DFT results

When a neutral P antisite on the Al site (PAl) in Ga<sub>2</sub>AlP<sub>3</sub> (P3m1) (54-atom cell) is calculated with PBE, the mean outward shift of the defect site's first shell of neighbours is 0.036 Å and the largest shift of a host atom is 0.068 Å. We ran PBE on ZrTa<sub>2</sub>C<sub>3</sub> (010) (Pmmn) (6.8 Å film) and found that its work function is 3.42 eV. We ran PBEsol on La substituting for Sr in SrSi2 (P4132) (1 in 16) and found that its substitution energy is -0.22 eV. We ran PBEsol on the (11-20) surface of Hg2SSe (P3m1) (8.5 Å film) and found that its mean distance to the nearest neighbour is 2.516 Å, its distance between the film's outermost nuclei is 6.998 Å and its shortest distance between two atoms is 2.477 Å.